DFT (PBEsol) predicts that Al<sub>5</sub>P<sub>2</sub>As<sub>2</sub>Sb [Imm2] has a bulk modulus of 73 GPa. TM predicts that TaGe [I4<sub>1</sub>md] has a heat of formation of -0.11 eV atom⁻¹. HSE06 hybrid DFT gives MgTiRuIr [F-43m] (+2% biaxial strain in the (111) plane, other dimensions held) (remark: without LO-TO splitting) a highest optical phonon frequency at Γ of 342 cm^-1. PET-MAD-S 1.6+D3(BJ) (machine-learned potential) predicts that Sb<sub>4</sub>S<sub>3</sub>SeTe<sub>2</sub> [R3m] has a lowest q = 0 optical phonon frequency ν<sub>opt</sub> (minus sign if imaginary) of 20.24 cm^-1. r2SCAN meta-GGA gives CaIrRhO<sub>6</sub> [P312] (on the lattice of BaIrRhO6) a magnetic moment of 0.23 Bohr magnetons per atom. PET-MAD-S 1.6 (machine-learned potential) gives Mg6SnAl [P4/mmm] a modulus of rigidity (Hill average) of 29.03 GPa, an E<sub>VRH</sub> of 71.60 GPa, an elastic stiffness coefficient c<sub>11</sub> of 79.66 GPa, an elastic stiffness coefficient c<sub>12</sub> of 26.61 GPa, an elastic stiffness coefficient c<sub>13</sub> of 26.86 GPa and an elastic stiffness coefficient c<sub>33</sub> of 82.53 GPa. HSE06 hybrid DFT gives Ag<sub>2</sub>GeTe<sub>3</sub> [Cm] a volume of 31.6 Å^3/atom. HSE06+D3(BJ) gives As4Se4IBr3 [Cm] a volume of 26.1 Å^3/atom. r2SCAN meta-GGA predicts that NaKCd2As2 [P4mm] (remark: doubtful) has a hole conductivity effective mass (directional harmonic mean) of 0.157 mₑ. optB88-vdW predicts that ZrPt<sub>3</sub>B [Pm-3m] (remark: doubtful: the cell is unstable against strain in DFT) has an elastic stiffness coefficient c<sub>11</sub> of 292.2 GPa, an elastic stiffness coefficient c<sub>12</sub> of 155.6 GPa and an elastic stiffness coefficient c<sub>44</sub> of -44.36 GPa. r2SCAN meta-GGA gives rhombohedral AuK<sub>4</sub>RbAs<sub>2</sub> [R-3m, rhombohedral] a calculated band gap E<sub>g</sub> of 1.24 eV. r2SCAN meta-GGA gives TaGe<sub>2</sub> [P6<sub>2</sub>22] (at 20 GPa) a lowest q = 0 optical phonon frequency ν<sub>opt</sub> (minus sign if imaginary) of 82.16 cm^-1. HSEsol predicts that Ca3SnSe4 [P4/mmm] (-2.4% biaxial strain in the (001) plane) has a calculated lowest direct band-gap energy E<sub>dir</sub> of 0.353 eV. revTPSS predicts that Sr<sub>2</sub>CN<sub>2</sub>F<sub>2</sub> [P-3m1] has a heat of formation of -2.18 eV atom⁻¹. DFT (PBEsol) gives BaAl2AgSi [I4mm] a resistivity–mean free path product in the basal plane of 18.75 10⁻¹⁶ Ω m², a c-axis resistivity scaling figure of merit (ρ<sub>0λ</sub>) of 113.9 10⁻¹⁶ Ω m², a polycrystalline Poisson's ratio ν (Hill average) of 0.252, an aggregate compressional wave velocity V<sub>P</sub> of 4.878 km/s, a transverse wave speed c<sub>T</sub> in a polycrystalline solid of 2.808 km/s and a θ<sub>D</sub> from elastic constants of 334.0 K. HSE06 hybrid DFT predicts that SrCaI4 [Cmmm] has a calculated lowest direct band-gap energy E<sub>dir</sub> of 4.748 eV. PET-MAD-S 1.6 (machine-learned potential) gives Ti5Cu [Cmmm] a modulus of rigidity (Hill average) of 33.03 GPa, an E<sub>VRH</sub> of 88.98 GPa, a polycrystalline Poisson's ratio ν (Hill average) of 0.347, an aggregate compressional wave velocity V<sub>P</sub> of 5.203 km/s, a transverse wave speed c<sub>T</sub> in a polycrystalline solid of 2.519 km/s and a θ<sub>D</sub> from elastic constants of 333.8 K. vdW-DF2 predicts that Ti<sub>3</sub>W<sub>5</sub> [Im-3m] has a volume of 16.9 Å^3/atom. r2SCAN meta-GGA predicts that InAl4BSb6 [P3m1] has a volume of 28.6 Å^3/atom. MACE-MPA-0 (machine-learned potential) predicts that MgZn<sub>4</sub>S<sub>3</sub>Te<sub>2</sub> [R3m] has a modulus of rigidity (Hill average) of 16.18 GPa, an E<sub>VRH</sub> of 43.32 GPa, an elastic stiffness coefficient c<sub>11</sub> of 66.36 GPa, an elastic stiffness coefficient c<sub>12</sub> of 32.19 GPa, an elastic stiffness coefficient c<sub>13</sub> of 27.78 GPa and an elastic stiffness coefficient c<sub>33</sub> of 99.75 GPa. HSE06@PBE predicts that InAl<sub>2</sub>PAs<sub>2</sub> [I-4m2] has a calculated band gap E<sub>g</sub> of 1.97 eV. WC predicts that ZnIn2 [I4/mcm] has a density of states within about 0.2 eV of the Fermi energy of 0.373 states/eV per atom. rVV10 gives MoV<sub>2</sub>S<sub>4</sub>Se<sub>2</sub> [P-3m1] a density ρ of 4.713 g/cc, a ⟨d<sub>NN</sub>⟩ of 2.429 Å, a length of lattice vector a of 3.304 Å, a c-axis length of 18.04 Å and a Mo-site bond length averaged over the 6 nearest neighbours of 2.457 Å. DFT (PBEsol) gives Sc<sub>2</sub>Co<sub>2</sub>Al [Immm] a volume of 15.4 Å^3/atom. WC predicts that ordered Mg<sub>0.875</sub>Hg<sub>0.125</sub>O [Cmmm] (remark: doubtful: it includes the strain energy of another functional's geometry) has a heat of formation of -2.61 eV atom⁻¹. PET-MAD-S 1.6 (machine-learned potential) gives RhCu5 [Cmmm] (+1.8% shear strain between [100] and [001]) an E(ε) − E(0) of 1.056 meV atom⁻¹ and a shear stress τ of 1.630 GPa. AM05 predicts that AlB<sub>5</sub>P<sub>5</sub>As [Pm] (+2% uniaxial strain along [010], other dimensions held) has a calculated band gap E<sub>g</sub> of 0.16 eV. DFT-LDA predicts that Li<sub>2</sub>PbGeS<sub>3</sub>Se [Cm] has a m<sub>e</sub>* of 0.37 mₑ. SevenNet-0 (machine-learned potential) gives Sn<sub>4</sub>CdS<sub>3</sub>Se<sub>2</sub> [I4mm] a heat of formation of -0.44 eV atom⁻¹. DFT (PBEsol) predicts that Mg<sub>5</sub>ZnO<sub>6</sub> [P-6m2] (at 2 GPa) (remark: without LO-TO splitting) has a highest optical phonon frequency at Γ of 627 cm^-1. HSE06 hybrid DFT predicts that CaMgLaAg [P4mm] has a heat of formation of -0.19 eV atom⁻¹. GLLB-SC gives BaSrTeBr2 [P2/m] a calculated band gap E<sub>g</sub> of 4.84 eV.